DFT results

rhombohedral Cu3Si2 in R-3m, #166, (10-11) facet, 6.9 Å thick film / r²SCAN / electron work function 4.5 eV